Simulation summary

- SrMn(AsO4)2 (C2/m): r²SCAN+U E_hull 32 meV atom⁻¹, crystallographic density Dx 4.43 g cm⁻³